DFT results

RPBE run on single Ti adatom at a close-packed step of fcc Co(100) finished: distance to the nearest Co atom (at the step's foot) = 2.42 Å, Bader charge (at the step's foot) = 1.03 e, magnitude of its Hirshfeld spin moment (at the step's foot) = 1.15 μB